Compound; Symmetry; System; Method; Remark; Result
CdHgSeTe; Pmm2; -1% biaxial strain in the (001) plane; PET-OMat-S (machine-learned potential); -; "strain energy Es 0.792 meV/atom; average in-plane stress (tensile positive) -0.386 GPa"
LiMnPO4; Pnma; -1.5% uniaxial strain along [001]; PET-OMat-S (machine-learned potential); not the ground state; "strain energy Es 1.053 meV/atom; σ (uniaxial, tension positive) -2.007 GPa"
cadmium gallium oxide (CdGa2O4); R3m; shear strain of +3% between the [1-100] and [0001] directions; DFT (PBEsol); -; "strain energy Es 0.001 meV/atom; τ 0.218 GPa"
lead titanium oxide (PbTiO3); R3m; uniaxial strain ∥ [0001]: -2%; DFT (PBE); -; "strain energy Es 2.654 meV/atom; σ (uniaxial, tension positive) -3.210 GPa"
scandium indium gallium oxide (Sc2InGaO6); R3; (0001) plane strained biaxially by +0.5%; PW91; -; "strain energy Es 0.483 meV/atom; average in-plane stress (tensile positive) 1.671 GPa"
rodolicoite (FePO4); -; (11-20) plane strained biaxially by -1.5%; PET-OMat-S (machine-learned potential); not the ground state; "strain energy Es 1.137 meV/atom; average in-plane stress (tensile positive) -0.827 GPa"
vacancy-ordered double perovskite Cs2SnCl6; -; (001) plane strained biaxially by +2%; DFT (PBEsol); -; "strain energy Es 1.385 meV/atom; average in-plane stress (tensile positive) 0.339 GPa"
strontium zirconium oxide (SrZrO3); Cmcm; (001) plane strained biaxially by -0.75%; CHGNet 0.3.0 (machine-learned potential); -; "strain energy Es 1.153 meV/atom; average in-plane stress (tensile positive) -1.757 GPa"
Mg2SnGeO6; R3; (11-20) plane strained biaxially by -2%; rigid-ion Morse (force field); -; "strain energy Es 10.14 meV/atom; average in-plane stress (tensile positive) -8.046 GPa"
WMo3; Pmma; +3.6% uniaxial strain along [001]; EAM (force field); -; "strain energy Es 20.74 meV/atom; σ (uniaxial, tension positive) 11.79 GPa"
AlBNP; P-6m2; shear strain of +3% between the [1-100] and [11-20] directions; DFT-LDA; -; "strain energy Es 5.306 meV/atom; τ 4.082 GPa"
Sb2Se2Te; R-3m; (0001) plane strained biaxially by +2%; PBE+D3(BJ); -; "strain energy Es 5.397 meV/atom; average in-plane stress (tensile positive) 1.533 GPa"
Pb2MoO5; C2/m; +2% uniaxial strain along [010]; PET-OMat-S (machine-learned potential); -; "strain energy Es 1.104 meV/atom; σ (uniaxial, tension positive) 0.927 GPa"
CoFe intermetallic; Cmmm; uniaxial strain ∥ [100]: +3%; MEAM (force field); -; "strain energy Es 2.897 meV/atom; σ (uniaxial, tension positive) 2.636 GPa"
vanadium hydride (V2H); I4_1/amd; (001) plane strained biaxially by -2%; DFT (PBEsol); doubtful; strain energy Es 10.13 meV/atom
wurtzite CdSe; -; uniaxial strain ∥ [0001]: -0.5%; PBEsol+D3(BJ); -; "strain energy Es 0.113 meV/atom; σ (uniaxial, tension positive) -0.254 GPa"
Ta2Se8I; I422; (001) plane strained biaxially by -0.8%; DFT (PBE); -; "strain energy Es 0.780 meV/atom; average in-plane stress (tensile positive) -0.318 GPa"
TaNbW5Mo intermetallic; R3m; (0001) plane strained biaxially by -0.8%; DFT (PBEsol); -; "strain energy Es 3.007 meV/atom; average in-plane stress (tensile positive) -3.645 GPa"
Pb3SnTe4; P4/mmm; +2.4% biaxial strain in the (001) plane; AM05; doubtful; strain energy Es 14.22 meV/atom
Zr2Se3S; -; sheet, -3% biaxial strain in its plane; DFT (PBEsol); -; "strain energy Es 20.10 meV/atom; average in-plane stress (tensile positive) -2.750 N/m"
NiAl3; R-3m; +0.75% uniaxial strain along [0001]; EAM (force field); doubtful: it relaxed to a cell whose proportions differ from the given one's by over 8%; "strain energy Es 0.361 meV/atom; σ (uniaxial, tension positive) 1.074 GPa"
NiZnTi2O6; R3; -3% uniaxial strain along [1-100]; rigid-ion Morse (force field); -; "strain energy Es 8.182 meV/atom; σ (uniaxial, tension positive) -8.561 GPa"
strontium hafnium oxide (SrHfO3); Imma; uniaxial strain ∥ [100]: -1%; PET-MAD-S 1.6 (machine-learned potential); -; "strain energy Es 1.063 meV/atom; σ (uniaxial, tension positive) -2.481 GPa"
MgZnO2; Pmmn; +2% biaxial strain in the (010) plane, other dimensions held; PET-OMat-S (machine-learned potential); -; "strain energy Es 7.984 meV/atom; average in-plane stress (tensile positive) 6.131 GPa"